Simulation summary

We ran a search for hops corrected in HSE06 (with a learned potential, which alone relaxed some or all structures) on AlO6Sc3 [R3, rhombohedral] (ion: Cu, by: interstitial, directions: 1) and found that its copper interstitial migration energy along the most favorable pathway (HSE06) is 1.083 eV.
We ran a search for hops corrected in HSE06 (with a learned potential, which alone relaxed some or all structures) on Ga2O7Si2 [P21/c, monoclinic] (ion: Cu, by: interstitial, directions: 1) and found that its copper interstitial migration energy along the most favorable pathway (HSE06) is 1.427 eV.
We ran a search for hops corrected in HSE06 (with a learned potential, which alone relaxed some or all structures) on NiAs2O4 [P42/mbc] and found that its copper interstitial migration energy along the most favorable pathway (HSE06) is 0.044 eV.
We ran HSE06 (on a learned potential's structures, which DFT didn't relax again where its forces were small, with any size correction from that potential's own relaxations, and in HSE06's lattice) on B6CrO18Sr6Y [R-3, rhombohedral] and found that its copper interstitial migration energy along the most favorable pathway (HSE06) is 0.687 eV.
We ran HSE06 (on a learned potential's structures, which DFT didn't relax again where its forces were small, with any size correction from that potential's own relaxations, and in HSE06's lattice) on FeVMoO7 [P-1] and found that its copper interstitial migration energy along the most favorable pathway (HSE06) is 1.091 eV.
We ran a search for hops corrected in HSE06 (with a learned potential, which alone relaxed some or all structures) on cubic AlLaO3 (remark: here with no correction for the supercell's size) and found that its copper interstitial migration energy along the most favorable pathway (HSE06) is 1.109 eV.
We ran a search for hops corrected in HSE06 (with a learned potential, which alone relaxed some or all structures) on Bi2Ge2O7 [C2/m, monoclinic] (remark: here with no correction for the supercell's size) and found that its copper interstitial migration energy along the most favorable pathway (HSE06) is 0.431 eV.
We ran HSE06 (on a learned potential's structures, which DFT didn't relax again where its forces were small, with any size correction from that potential's own relaxations, and in HSE06's lattice) on HfMgN2 [I41/amd, tetragonal] and found that its copper interstitial migration energy along the most favorable pathway (HSE06) is 0.831 eV.
When columbite-type Nb2NiO6 is calculated with a search for hops corrected in HSE06 (with a learned potential, which alone relaxed some or all structures), the copper interstitial migration energy along the most favorable pathway (HSE06) is 0.122 eV.
We ran a search for hops corrected in HSE06 (with a learned potential, which alone relaxed some or all structures) on yttrium iron garnet (Fe5O12Y3) and found that its copper interstitial migration energy along the most favorable pathway (HSE06) is 0.415 eV.
When O6PbTi2 [Pbcn, orthorhombic] (ion: Cu, by: interstitial, directions: 1) is calculated with HSE06 (on a learned potential's structures, which DFT didn't relax again where its forces were small, with any size correction from that potential's own relaxations, and in HSE06's lattice) (remark: here with no correction for the supercell's size), the copper interstitial migration energy along the most favorable pathway (HSE06) is 0.482 eV.
We ran HSE06 (on a learned potential's structures, which DFT didn't relax again where its forces were small, with any size correction from that potential's own relaxations, and in HSE06's lattice) on LaO3Y [Ibca, orthorhombic] (remark: here with no correction for the supercell's size) and found that its copper interstitial migration energy along the most favorable pathway (HSE06) is 1.359 eV.
When FeMnNb4O12 [P21212, orthorhombic] is calculated with a search for hops corrected in HSE06 (with a learned potential, which alone relaxed some or all structures), the copper interstitial migration energy along the most favorable pathway (HSE06) is 0.118 eV.
When MnV2O5 [Cmcm] is calculated with a search for hops corrected in HSE06 (with a learned potential, which alone relaxed some or all structures) (remark: here with no correction for the supercell's size), the copper interstitial migration energy along the most favorable pathway (HSE06) is 0.583 eV.
When BaEr2NiO5 [Immm, orthorhombic] is calculated with a search for hops corrected in HSE06 (with a learned potential, which alone relaxed some or all structures), the copper interstitial migration energy along the most favorable pathway (HSE06) is 1.16 eV.
When pyrochlore Nd2O7Sn2 is calculated with a search for hops corrected in HSE06 (with a learned potential, which alone relaxed some or all structures), the copper interstitial migration energy along the most favorable pathway (HSE06) is 1.62 eV.
We ran HSE06 (on a learned potential's structures, which DFT didn't relax again where its forces were small, with any size correction from that potential's own relaxations, and in HSE06's lattice) on perovskite BaO3Sn and found that its copper interstitial migration energy along the most favorable pathway (HSE06) is 1.609 eV.
We ran a search for hops corrected in HSE06 (with a learned potential, which alone relaxed some or all structures) on orthorhombic CoLa2O4 (ion: Cu, by: interstitial, directions: 1) and found that its copper interstitial migration energy along the most favorable pathway (HSE06) is 0.134 eV.
We ran a search for hops corrected in HSE06 (with a learned potential, which alone relaxed some or all structures) on tausonite (O3SrTi) and found that its copper interstitial migration energy along the most favorable pathway (HSE06) is 1.242 eV.
We ran HSE06 (on a learned potential's structures, which DFT didn't relax again where its forces were small, with any size correction from that potential's own relaxations, and in HSE06's lattice) on La3VO6 [Cmc21] and found that its copper interstitial migration energy along the most favorable pathway (HSE06) is 0.391 eV.
We ran HSE06 (on a learned potential's structures, which DFT didn't relax again where its forces were small, with any size correction from that potential's own relaxations, and in HSE06's lattice) on GeO5PV [P-1, triclinic] and found that its copper interstitial migration energy along the most favorable pathway (HSE06) is 0.886 eV.
We ran a search for hops corrected in HSE06 (with a learned potential, which alone relaxed some or all structures) on Ca4O6Pt [R-3c, rhombohedral] (ion: Cu, by: interstitial, directions: 1) and found that its copper interstitial migration energy along the most favorable pathway (HSE06) is 0.488 eV.
When 1:2 ordered perovskite Ba3CaO9Ta2 is calculated with HSE06 (on a learned potential's structures, which DFT didn't relax again where its forces were small, with any size correction from that potential's own relaxations, and in HSE06's lattice) (remark: here with no correction for the supercell's size), the copper interstitial migration energy along the most favorable pathway (HSE06) is 1.011 eV.
When cubic Ge2Lu2O7 is calculated with HSE06 (on a learned potential's structures, which DFT didn't relax again where its forces were small, with any size correction from that potential's own relaxations, and in HSE06's lattice), the copper interstitial migration energy along the most favorable pathway (HSE06) is 2.036 eV.
We ran HSE06 (on a learned potential's structures, which DFT didn't relax again where its forces were small, with any size correction from that potential's own relaxations, and in HSE06's lattice) on Nb6O29Sr14 [P1, triclinic] (remark: here with no correction for the supercell's size) and found that its copper interstitial migration energy along the most favorable pathway (HSE06) is 1.631 eV.
We ran a search for hops corrected in HSE06 (with a learned potential, which alone relaxed some or all structures) on pyrochlore Cd2Nb2O7 and found that its copper interstitial migration energy along the most favorable pathway (HSE06) is 1.671 eV.
When Ag2GeO3 [P212121, orthorhombic] is calculated with a search for hops corrected in HSE06 (with a learned potential, which alone relaxed some or all structures), the copper interstitial migration energy along the most favorable pathway (HSE06) is 0.675 eV.
We ran HSE06 (on a learned potential's structures, which DFT didn't relax again where its forces were small, with any size correction from that potential's own relaxations, and in HSE06's lattice) on BiNb3O9 [P21/m, monoclinic] and found that its copper interstitial migration energy along the most favorable pathway (HSE06) is 0.922 eV.
We ran HSE06 (on a learned potential's structures, which DFT didn't relax again where its forces were small, with any size correction from that potential's own relaxations, and in HSE06's lattice) on inverse spinel Ga2NiO4 [Imma, orthorhombic] and found that its copper interstitial migration energy along the most favorable pathway (HSE06) is 0.561 eV.
When Al2TeO6 [P42/mnm] (ion: Cu, by: interstitial, directions: 1) is calculated with HSE06 (on a learned potential's structures, which DFT didn't relax again where its forces were small, with any size correction from that potential's own relaxations, and in HSE06's lattice), the copper interstitial migration energy along the most favorable pathway (HSE06) is 1.11 eV.
We ran a search for hops corrected in HSE06 (with a learned potential, which alone relaxed some or all structures) on ilmenite-type O3SnTi [R-3, rhombohedral] and found that its copper interstitial migration energy along the most favorable pathway (HSE06) is 1.004 eV.
We ran a search for hops corrected in HSE06 (with a learned potential, which alone relaxed some or all structures) on GaIn3O6 [R-3, rhombohedral] and found that its copper interstitial migration energy along the most favorable pathway (HSE06) is 0.773 eV.